Simulation summary

Sc$_{2}$PdCuAl$_{4}$ (Amm2) by r2SCAN => average volume of scandium atoms by Bader partitioning 11.8 Å3, average volume of palladium atoms by Bader partitioning 31.3 Å3, average volume of copper atoms by Bader partitioning 25.1 Å3, average volume of aluminum atoms by Bader partitioning 13.5 Å3
szaibelyite (Mg$_{2}$[B$_{2}$O$_{4}$(OH)](OH)) by r2SCAN => shear modulus μ 62.4 GPa, Young's modulus (Y) 157 GPa, Poisson's ratio 0.26, calculated density 2.76 g/cm^3, incompressibility K 103 GPa, universal anisotropy factor A$_{U}$ 1.3; vs expt.: density = 2.6 g/cm³ (szaibelyite)
TiNiIrGa (I$\bar{4}$m2) by r2SCAN => average Bader charge of Ti 1.49 e, average Bader charge of Ni -0.29 e, average Bader charge of Ir -1.49 e, average Bader charge of Ga 0.30 e
YScO$_{2}$(O$_{2}$) (Cm) by r2SCAN => yttrium 4d occupation number per atom 1.2, occupied Y 4d band center relative to the valence band maximum -2.95 eV, scandium 3d occupation number per atom 1.1, occupied Sc 3d band center relative to the valence band maximum -2.46 eV, oxygen 2p occupation number per atom 4.7, occupied O 2p band center relative to the valence band maximum -2.57 eV
Ho2Au5F21 (P-1) by r2SCAN => heat of formation -2.14 eV per atom
Nb2Mn3Sn (P63/mmc) by r2SCAN (remark: metallic, and in good metals electrons carry most of the heat) => K/G 1.48, P-wave velocity V$_{P}$ 5.36 km/s, transverse elastic wave velocity v$_{t}$ 3.20 km/s, mean sound speed 3.54 km/s, θ$_{D}$ 416 K, minimum lattice contribution to the thermal conductivity 1.0 W m⁻¹ K⁻¹
AsF3 (Pna21) by r²SCAN+rVV10 => m$_{e}$* 1.70 m₀
C12H16N2OS (P-1) by r²SCAN+rVV10 => m$_{e}$* 4.40 m₀